First-principles data

RhAg₄ in I4/m, +2.4% [001] uniaxial strain
functional: HISS
remark: without LO-TO splitting
highest zone-center phonon frequency: 169 cm⁻¹

BaRh2Sb in R-3m
functional: r2SCAN
resistivity at 300 K: 33 μΩ cm